Simulation summary

Task: estimate the GGA-PBEsol result for η-AuSn4 [Ccce, no. 68] (ε_biax = +2% in the (001) plane).
Answer: electronic DOS in a window of about ±0.2 eV centered on the Fermi energy 0.471 states/eV per atom, strain energy 5.308 meV per atom and average in-plane normal stress (+ tensile, − compressive) 1.621 GPa

Q: What does WC give for TiMoCo3Pt3 [P-4m2, no. 115]?
A: The electronic DOS in a window of about ±0.2 eV centered on the Fermi energy is 0.940 states/eV per atom, the spin polarization near the Fermi level is -39.72 % and the largest on-site spin moment is 1.363 μB.

Task: estimate the SCAN+rVV10 result for Hf2InTe4 [P2/m, no. 10].
Answer: electronic DOS in a window of about ±0.2 eV centered on the Fermi energy 0.393 states/eV per atom

Task: estimate the GGA-PBEsol result for Ti3Sn [Pm-3m] (+1.12% shear strain between [110] and [001]).
Answer: electronic DOS in a window of about ±0.2 eV centered on the Fermi energy 1.458 states/eV per atom, strain energy 0.637 meV per atom and shearing stress (τ) 1.037 GPa

Task: estimate the r²SCAN result for Ta3NbO5 [Cm, no. 8] (keeping the Ta3NbN5 lattice).
Answer: electronic DOS in a window of about ±0.2 eV centered on the Fermi energy 0.310 states/eV per atom

Q: What does WC give for Zr2WGe6 [C222, no. 21]?
A: The electronic DOS in a window of about ±0.2 eV centered on the Fermi energy is 0.273 states/eV per atom.

Q: What does r²SCAN give for YOs2GeP [I4mm]?
A: The electronic DOS in a window of about ±0.2 eV centered on the Fermi energy is 0.344 states/eV per atom.

Task: estimate the GGA-PBEsol result for ordered Ge2.5Si0.5C2 [Imm2, no. 44].
Answer: electronic DOS in a window of about ±0.2 eV centered on the Fermi energy 0.272 states/eV per atom

Task: estimate the HSE12 result for Pt2PdMn3 [P3m1, no. 156] (remark: not the ground state).
Answer: electronic DOS in a window of about ±0.2 eV centered on the Fermi energy 0.353 states/eV per atom, spin polarization near the Fermi level -23.53 % and largest on-site spin moment 4.441 μB

Q: What does LDA give for Mg3Y3PtAgAl [P-6, no. 174] (remark: doubtful)?
A: The electronic DOS in a window of about ±0.2 eV centered on the Fermi energy is 0.793 states/eV per atom.

Task: estimate the r²SCAN result for Lu2Mo2C3 [C2/m, no. 12] (ε_biax = +1.5% in the (001) plane).
Answer: electronic DOS in a window of about ±0.2 eV centered on the Fermi energy 0.308 states/eV per atom, strain energy 6.631 meV per atom and average in-plane normal stress (+ tensile, − compressive) 5.219 GPa

Task: estimate the LDA result for ZrHf2N [P4/nmm, no. 129].
Answer: electronic DOS in a window of about ±0.2 eV centered on the Fermi energy 0.717 states/eV per atom

Q: What does HSE give for FePtSi [P63/mmc, no. 194]?
A: The electronic DOS in a window of about ±0.2 eV centered on the Fermi energy is 0.347 states/eV per atom, the spin polarization near the Fermi level is -33.96 % and the largest on-site spin moment is 3.385 μB.

Q: What does HSE give for Ti2W2Cu3 [P3m1, no. 156] (keeping the Ta2Ti2Cu3 lattice)?
A: The electronic DOS in a window of about ±0.2 eV centered on the Fermi energy is 0.723 states/eV per atom.

Task: estimate the HSE result for MoCu [Pmma, no. 51].
Answer: electronic DOS in a window of about ±0.2 eV centered on the Fermi energy 0.451 states/eV per atom and mean magnitude of the group velocity on the Fermi surface 6.193 10⁵ m/s

Task: estimate the r²SCAN result for CrRh4 [I4/m].
Answer: electronic DOS in a window of about ±0.2 eV centered on the Fermi energy 0.955 states/eV per atom, spin polarization near the Fermi level 23.97 % and largest on-site spin moment 2.931 μB

Task: estimate the GGA-PBEsol result for Sc3As2Se [P-3m1, no. 164] (under uniaxial strain of +1.5% in the [11-20] direction).
Answer: electronic DOS in a window of about ±0.2 eV centered on the Fermi energy 0.286 states/eV per atom, strain energy 1.684 meV per atom and uniaxial stress (+ tensile, − compressive) 1.921 GPa

Task: estimate the r²SCAN result for FeAl6Ge2 [P-62m, no. 189].
Answer: electronic DOS in a window of about ±0.2 eV centered on the Fermi energy 0.287 states/eV per atom, shear modulus (VRH average) 47.27 GPa, isotropic Young's modulus in the Voigt–Reuss–Hill (VRH) scheme 120.8 GPa, C11 171.3 GPa, C12 75.41 GPa and C13 45.30 GPa

Task: estimate the r²SCAN result for Nb2Ti2BiSb [I4mm, no. 107] (keeping the Hf2Ti2BiSb lattice).
Answer: electronic DOS in a window of about ±0.2 eV centered on the Fermi energy 0.794 states/eV per atom

Task: estimate the r²SCAN result for gallium(II) selenide [Fm-3m, no. 225].
Answer: electronic DOS in a window of about ±0.2 eV centered on the Fermi energy 0.415 states/eV per atom and mean magnitude of the group velocity on the Fermi surface 9.589 10⁵ m/s

Q: What does GGA-PBEsol give for BaVNiP2 [I-4m2]?
A: The electronic DOS in a window of about ±0.2 eV centered on the Fermi energy is 0.450 states/eV per atom, the spin polarization near the Fermi level is 50.21 %, the shear modulus (VRH average) is 47.30 GPa, the isotropic Young's modulus in the Voigt–Reuss–Hill (VRH) scheme is 119.0 GPa, the C11 is 157.7 GPa and the C12 is 53.08 GPa.

Q: What does revTPSS give for Pt8Al [I4/mmm, no. 139]?
A: The electronic DOS in a window of about ±0.2 eV centered on the Fermi energy is 0.899 states/eV per atom.

Task: estimate the r²SCAN result for As2O2Se [I4/mmm, no. 139].
Answer: electronic DOS in a window of about ±0.2 eV centered on the Fermi energy 0.041 states/eV per atom

Q: What does AM05 give for Hf2Ni3Cu3 [R32, no. 155] (keeping the Ti2Ni3Cu3 lattice)?
A: The electronic DOS in a window of about ±0.2 eV centered on the Fermi energy is 0.417 states/eV per atom.

Task: estimate the GGA-PBEsol result for CsTlTaCl6 [P3m1, no. 156] (ε_biax = +1.5% in the (0001) plane).
Answer: electronic DOS in a window of about ±0.2 eV centered on the Fermi energy 1.031 states/eV per atom, strain energy 1.420 meV per atom and average in-plane normal stress (+ tensile, − compressive) 0.527 GPa

Q: What does SOGGA give for LaLi3Al2 [P6/mmm, no. 191] (under uniaxial strain of +0.5% in the [11-20] direction) (remark: doubtful: the cells may differ in a second way, such as a distortion that only some of them made, so their differences needn't come from the stated change)?
A: The electronic DOS in a window of about ±0.2 eV centered on the Fermi energy is 0.701 states/eV per atom.

Task: estimate the HSE result for Ir7Al [Fm-3m].
Answer: electronic DOS in a window of about ±0.2 eV centered on the Fermi energy 0.638 states/eV per atom

Task: estimate the SCAN+rVV10 result for alpha-tungsten.
Answer: electronic DOS in a window of about ±0.2 eV centered on the Fermi energy 0.422 states/eV per atom and mean magnitude of the group velocity on the Fermi surface 8.743 10⁵ m/s

Q: What does HSE give for TaCo5Al4 [P4/mmm, no. 123] (at 12 gigapascals)?
A: The electronic DOS in a window of about ±0.2 eV centered on the Fermi energy is 0.164 states/eV per atom.

Q: What does LDA give for CaYSe2 [R-3m, no. 166] (ε_biax = +1.5% in the (0001) plane)?
A: The electronic DOS in a window of about ±0.2 eV centered on the Fermi energy is 0.366 states/eV per atom, the mean magnitude of the group velocity on the Fermi surface is 6.393 10⁵ m/s, the strain energy is 3.533 meV per atom and the average in-plane normal stress (+ tensile, − compressive) is 1.635 GPa.

Q: What does vdW-DF-cx give for TaSn2 [P6422, no. 181]?
A: The electronic DOS in a window of about ±0.2 eV centered on the Fermi energy is 0.505 states/eV per atom.

Task: estimate the r²SCAN result for Rh3P2 [P-4m2].
Answer: electronic DOS in a window of about ±0.2 eV centered on the Fermi energy 0.457 states/eV per atom